| crystal | symmetry | case | method | remark | result |
|---|---|---|---|---|---|
| CuAu-ordered GaAlAs₂ | P4̄m2, no. 115 | substitutional Te impurity at the As site, chemically ordered alloy | DD-RSH-CAM | - | Te–Al nearest-neighbour bond length for charge -1 2.62 Å; displacement of Te from the lattice site in charge state -1 0.24 Å |
| orthorhombic platinum silicide (PtSi) | Pnma, no. 62 | substitutional Al impurity at the Si site | RPBE + defect scattering theory | not checked against measurements; the crystal distorts easily, so it may depend on the cell | direction-averaged residual resistivity per atomic percent in the dilute limit 2.71 μΩ cm per at.% |
| NiSi | Pnma | randomly placed C atoms on Si sites, 3.1 per 100 lattice sites, or 6% of the Si sites | DFT (PBEsol) | - | closest C···C contact 3.00 Å; shortest C–Si distance 2.22 Å; shortest C–Ni distance 1.89 Å; closest Si···Si contact 2.56 Å; shortest Si–Ni distance 2.20 Å; closest Ni···Ni contact 2.41 Å |
| the reaction HCl* → Cl* + H* on Si-terminated tetragonal MoSi2(112) precovered with 9.7 F per nm² | - | 1.24 nm² cell | r2SCAN+rVV10//rev-vdW-DF2 | the same calculation in rev-vdW-DF2 missed its lab check on clean surfaces' barriers; the surface itself rearranges; may include a further rebuilding of the surface; any barrier to entering the layer is left out | transition-state level on the energy profile, with the gas-phase reactant as zero 0.26 eV |